Computed values

| Compound | Space group | Theory | Density [g/cm³] | Cohesive energy [eV/atom] |
|---|---|---|---|---|
| Bi2Pd3S6 | C2/m | r2SCAN+rVV10 | 6.72 | 3.76 |